Calculated properties

compound, symmetry, theory, lowest optical phonon at the zone centre (negative if imaginary) [cm⁻¹]
Mn2PdGe, P4/mmm, HSE03, 98.01
Zr2PbAsTe2, P-4m2, HSE06+D3(BJ), 73.97